DFT results

Crystal, Space group, expt., Theory, Remark, Calculated minimum direct band gap [eV]
ordered Cd0.75Hg0.25Te, R3m, "Cd0.75Hg0.25Te (alloy, F-43m): optical gap 1.03 eV (film, electrodeposited, annealed at 300 C, optical absorption)", DFT-PBE, doubtful: the gap is so narrow that the bands may be crossed or inverted, 0.068
Sc5InN6, P2/m, -, DFT (r2SCAN), -, 0.900